Simulation summary

[r²SCAN+rVV10] Al2O3 with an amorphous structure, one Kr atom, at one cell's bottleneck, in a ring of 5 Al and 5 O atoms, centred 1.26 Å from the nearest atom of the undisturbed glass, closest contact Kr to O 2.41 Å, at the transition state (remark: a learned potential made the glass; bonds of the glass change): net charge on the Kr atom by Bader partitioning = -0.07 e, maximum displacement magnitude among the glass matrix atoms = 1.50 Å, strain energy E_strain of the host glass = 3.06 eV, residual strain energy after gas removal = 0.64 eV
[transition-state theory on rev-vdW-DF2//r²SCAN+rVV10] W (110), bare, reaction [C2H5O]* + HfCp2Me2 → Me* + [C2H5O]Hf(C5H5)2Me (HfCp2Me2 = bis(cyclopentadienyl)dimethylhafnium) at a full inhibitor layer of ethanol (bound by EtOH → C2H5O* + ½ H2; 6.7 per nm²), less one molecule per cell,, 1.48 nm² cell, gas at 10 Pa (remark: not checked against measurements; a higher saddle may lie on the way; an inhibitor lifts off the surface, over an unknown barrier; from a constrained structure, not a true saddle; includes a rearrangement of the surface; the reference layer relaxed to a lower form; the top may be a constrained point on the way into the layer; with estimated vibrations): Ea(from adsorbed state, 250 °C) in the Arrhenius rate law = 2.18 eV, log10(k/s⁻¹) from the adsorbed state at 250 °C = -11.0, log10 kr (reverse reaction, kr in s⁻¹) at 250 °C = -11.6, log10 of the fraction of impinging molecules that react at 250 °C = -24.5
[r²SCAN+rVV10] otherwise H-passivated 4H-SiC(11-20), reaction SiH2(g) → SiH2* (addition to dangling bonds; the Si atom bridges the two sites) at two bonded surface atoms (bare Si and bare C), 1.07 nm² cell (remark: not checked against measurements; a structure isn't fully relaxed): energy change on going from the separated reactants to the product = -3.51 eV
[optB88-vdW//rev-vdW-DF2] CH3OH(a) → CH2OH(a) + H(a) on the Mo(110) surface with a preadsorbed bromine density of 6.2 atoms/nm², 1.12 nm² cell (remark: the same calculation in rev-vdW-DF2 missed its lab check on clean surfaces' barriers; any barrier to entering the layer is left out): apparent activation energy relative to the gas-phase reactant = 0.23 eV